DFT results

crystal, system, method, remark, Nb Bader charge (ground state) [e], "final-state partial charge on Nb from Bader analysis, including the charge of the core hole [e]", core-hole-induced increase in the adsorbate's Bader electron count (overestimates CT)
bare (110) face of RuAl, "Nb atom (in Cl3Nb; bonded to 3 Cl, and to 2 Ru and 2 Al of the surface) of reacted NbCl5 (split into Cl3Nb (on Al and Ru) and 2 × Cl (on Al and Ru)), surface concentration Γ = 1.00 nm⁻²", r2SCAN on r2SCAN+rVV10 geometries, other products may be lower, 1.71, 1.29, 1.26